[B2GP-PLYP-D3(BJ)//ωB97X-D3(BJ)] gaseous CrOCl4, name: tetrachlorooxochromium (remark: not checked against measurements; the double hybrid and the other functionals disagree): IE_v = 8.55 eV
[ωB97M-V//ωB97X-D3(BJ)] gaseous HfCl3(OSiMe3), name: trichloro(trimethylsiloxo)hafnium (remark: not checked against measurements): IE_v = 10.66 eV, AIE = 9.59 eV, EA_ad = 0.72 eV, VDE of the anion = 2.18 eV
[ωB97M-V//ωB97X-D3(BJ)] gaseous AlMe(NEtMe), name: (ethylmethylamido)(methyl)aluminium (remark: not checked against measurements): IE_v = 6.95 eV, AIE = 5.72 eV, electron affinity (vertical) = 0.72 eV, EA_ad = 1.09 eV, VDE of the anion = 1.32 eV
[r²SCAN-D4//ωB97X-D3(BJ)] gaseous WO(NH2)2, name: diamidooxotungsten (remark: not checked against measurements): IE_v = 6.88 eV, AIE = 6.85 eV, EA_ad = 0.48 eV, VDE of the anion = 1.09 eV
[CCSD(T)//ωB97X-D3(BJ)] gaseous CrF2, name: chromium difluoride (remark: not checked against measurements): IE_v = 10.16 eV, AIE = 9.82 eV, electron affinity (vertical) = 1.11 eV, EA_ad = 1.58 eV, VDE of the anion = 1.83 eV
[B2GP-PLYP-D3(BJ)//ωB97X-D3(BJ)] gaseous MgCl(SH), name: chloro(sulfanyl)magnesium (remark: not checked against measurements): IE_v = 9.82 eV, AIE = 9.56 eV, electron affinity (vertical) = 0.38 eV, EA_ad = 0.97 eV, VDE of the anion = 1.71 eV
[CCSD(T)//ωB97X-D3(BJ)] gaseous CoCp(CO)2, name: dicarbonyl(cyclopentadienyl)cobalt: IE_v = 7.90 eV
[r²SCAN-D4//ωB97X-D3(BJ)] gaseous SF, name: sulfur monofluoride (remark: not checked against measurements): IE_v = 10.14 eV, electron affinity (vertical) = 1.93 eV, VDE of the anion = 2.27 eV
[PBE0-D3(BJ)//ωB97X-D3(BJ)] gaseous ZrBr2, name: zirconium dibromide (remark: not a one-electron transition, so may not be a spectrum's first strong band): IE_v = 7.45 eV
[r²SCAN-D4//ωB97X-D3(BJ)] gaseous XeF2, name: xenon difluoride (remark: not checked against measurements): IE_v = 11.90 eV, AIE = 12.05 eV, electron affinity (vertical) = 0.51 eV, EA_ad = 2.79 eV, VDE of the anion = 4.13 eV
[r²SCAN-D4//ωB97X-D3(BJ)] gaseous Al(NEtMe)2, name: bis(ethylmethylamido)aluminium (remark: not checked against measurements): IE_v = 7.10 eV, AIE = 5.72 eV, electron affinity (vertical) = 0.61 eV, EA_ad = 1.06 eV, VDE of the anion = 1.37 eV
[r²SCAN-D4//ωB97X-D3(BJ)] gaseous GaH(OiPr), name: hydrido(isopropoxo)gallium (remark: not checked against measurements): IE_v = 7.81 eV, AIE = 6.88 eV, electron affinity (vertical) = 0.87 eV, EA_ad = 1.46 eV, VDE of the anion = 1.86 eV
[B2GP-PLYP-D3(BJ)//ωB97X-D3(BJ)] gaseous SnMe(OMe)2, name: dimethoxo(methyl)tin (remark: not checked against measurements): IE_v = 7.81 eV, AIE = 6.93 eV, electron affinity (vertical) = 1.74 eV, EA_ad = 2.42 eV, VDE of the anion = 2.89 eV
[PBE0-D3(BJ)//ωB97X-D3(BJ)] gaseous Al2Me6, name: trimethylaluminium dimer: IE_v = 9.01 eV, AIE = 8.27 eV
[B2GP-PLYP-D3(BJ)//ωB97X-D3(BJ)] gaseous SnHCl2, name: dichlorohydridotin (remark: not checked against measurements): IE_v = 9.18 eV, AIE = 8.21 eV, electron affinity (vertical) = 2.53 eV, EA_ad = 3.26 eV, VDE of the anion = 3.70 eV
[ωB97M-V//ωB97X-D3(BJ)] gaseous HfF(NH3), name: amminefluorohafnium (remark: not checked against measurements; spin-contaminated): IE_v = 5.88 eV, AIE = 5.86 eV